| Crystal | Case | Method | Remark | Result |
|---|---|---|---|---|
| Si(100)(2×1) with 0.5 ML OH and 0.5 ML H paired on each dimer, with OH confined to one side of the row | surface Si atom (bonded to 2 Si, and to N and Co of the adsorbate; 1.5 Å below the adsorbate-free surface's top heavy atom) beside reacted Co(CO)3(NO) (turned into C3HCoNO4 (with H from the slab, on Si)), coverage 0.85 per nm² | r2SCAN+rVV10 | the surface is metastable, as it has a lower form; other products may be lower | minimum Si–Si bond length 2.33 angstrom; maximum bond distance r_max(Si–Si) 2.36 angstrom; Si–N bond length to the adsorbate 1.79 angstrom; Si–Co bond length to the adsorbate 2.25 angstrom |
| Si₀.₅Ge₀.₅(100)-(2×1) with the dangling bond of every dimer atom saturated by one Cl | surface Si atom (bonded to 2 Si and Ge, and to O of the adsorbate; 3.4 Å below the adsorbate-free surface's top heavy atom) beside reacted O2 (split into 2 × O (on Si)), coverage 0.82 per nm² | r2SCAN+rVV10 | one random arrangement of the alloy; other products may be lower | minimum Si–Si bond length 2.36 angstrom; maximum bond distance r_max(Si–Si) 2.37 angstrom; bond length d(Si-Ge) 2.36 angstrom; Si–O bond length to the adsorbate 1.64 angstrom |
| clean C54 TiSi₂(001) surface | surface Si atom (bonded to 2 Si and 4 Ti, and to B of the adsorbate; level with the adsorbate-free surface's top heavy atom) beside intact adsorbed BH3, coverage 0.64 per nm² | r2SCAN+rVV10 | the thin slab distorts; the surface is metastable, as it has a lower form; a bond of the surface opens | minimum Si–Si bond length 2.51 angstrom; maximum bond distance r_max(Si–Si) 2.53 angstrom; shortest Si–Ti bond length 2.53 angstrom; Si-Ti bond length (max) 2.84 angstrom; Si–B bond length to the adsorbate 2.01 angstrom |